First-principles data

## ordered BaMg0.75Cd0.25 (space group Im-3m)
r2SCAN+SOC results
density of states within about 0.4 eV of the Fermi level: 0.910 states/eV per atom

## CaPd2GeSi (space group P4/nmm)
optB86b-vdW results
density of states within about 0.4 eV of the Fermi level: 0.489 states/eV per atom

## Y4CdPdAg2 (space group P4/nmm), 2 + 2 superlattice
TM results
density of states within about 0.4 eV of the Fermi level: 0.779 states/eV per atom

## MgZnSi (space group Pmmn), 2/2 superlattice
LDA (VWN) results
density of states within about 0.4 eV of the Fermi level: 0.210 states/eV per atom

## Ni2Al (space group I4/mcm)
HSE12s results
density of states within about 0.4 eV of the Fermi level: 0.354 states/eV per atom

## W2CoIr (space group Pmma), 1 + 1 superlattice
r2SCAN meta-GGA results
density of states within about 0.4 eV of the Fermi level: 0.777 states/eV per atom

## Nb3V3Ru2 (space group C2/m), 2/2 superlattice
DFT (PBEsol) results
density of states within about 0.4 eV of the Fermi level: 0.722 states/eV per atom

## La2AgPb (space group Fm-3m)
DFT (PBEsol) results
remark: doubtful: the average over energy may be far from the value at the Fermi level itself, and can even change the other way
density of states within about 0.4 eV of the Fermi level: 0.865 states/eV per atom

## CdSc2O (space group R-3m)
r2SCAN meta-GGA results
density of states within about 0.4 eV of the Fermi level: 0.548 states/eV per atom

## Ca6Mg2CN (space group P4/mmm), 1/1 superlattice
r2SCAN meta-GGA results
density of states within about 0.4 eV of the Fermi level: 0.800 states/eV per atom

## PdCd2Cu2Au2 (space group Pm), 2/2 superlattice
TASK results
density of states within about 0.4 eV of the Fermi level: 0.287 states/eV per atom

## CoPdB2 (space group P21/c), 2/2 superlattice
r2SCAN meta-GGA results
density of states within about 0.4 eV of the Fermi level: 0.436 states/eV per atom
shear modulus (Hill average): 69.19 GPa
Young's modulus (Hill average): 190.5 GPa
Poisson's ratio (Hill average): 0.377
longitudinal speed of sound in a polycrystal: 6.369 km/s
transverse speed of sound in a polycrystal: 2.833 km/s

## CsKAgF5 (space group Pmmm), 3/3 superlattice
DFT-LDA results
density of states within about 0.4 eV of the Fermi level: 0.445 states/eV per atom

## HfPd3 (space group Pm-3m)
r2SCAN meta-GGA results
density of states within about 0.4 eV of the Fermi level: 0.424 states/eV per atom

## NbSeS (space group R-3m), 2 + 2 superlattice
GFN1-xTB (tight binding) results
density of states within about 0.4 eV of the Fermi level: 1.097 states/eV per atom

## YSiGe (space group P6/mmm), 1/1 superlattice
HSE06 hybrid DFT results
density of states within about 0.4 eV of the Fermi level: 0.407 states/eV per atom